With GGA-PBEsol, we obtain for tetragonal Nb3Mo2 [I4/mmm] a heat of formation of -0.12 eV/atom.